Ca2Pt3O8 [R-3m]; r²SCAN shifted to the HSE06 gap; refractive index for 589 nm light polarised normal to the c axis: 2.38; n<sub>c</sub>(589 nm): 2.13
LuFe6Ge6 [P6/mmm]; r2SCAN meta-GGA; ε″ (interband, 3 eV): 16; ε″ (interband, 5 eV): 13
La3Ir2Ga2 [Pbcm]; r2SCAN meta-GGA; E<sub>form</sub>: -0.83 eV atom⁻¹
SrGa2(SeO3)4 [P-1]; r²SCAN with spin–orbit coupling; SOC-induced valence-band spin splitting: 0.00 meV; linear-in-k valence-band spin-splitting parameter: 0.00 eV Å; energy separation of the spin-split conduction bands: 0.00 meV; CB spin-splitting coefficient α: 0.00 eV Å
rhombohedral Ni<sub>2</sub>InSnO<sub>6</sub> [R3, no. 146]; r²SCAN+U; absolute local spin moment on Ni including SOC: 1.46 Bohr magnetons; net spin magnetic moment including spin–orbit interaction: 3.00 μB per formula unit
calcium manganese rhodium arsenide CaMnRhAs2 [I-4m2]; r2SCAN meta-GGA; log-log slope of magnetic moment versus volume: 0.35; bulk modulus under hydrostatic loading: 66.6 GPa
CsSF5 [P21/m]; r2SCAN meta-GGA; energy above hull (E<sub>hull</sub>): 0.0 meV/atom; energy of cohesion: 3.29 eV atom⁻¹; density: 3.30 g/cm3
Mg-Hf-Rh compound MgHfRh2 [P4/mmm]; r2SCAN meta-GGA; bandwidth of hyperbolic dispersion: 0.00 eV; avg. Im ε<sub>inter</sub> for λ from 800 to 2500 nm: 45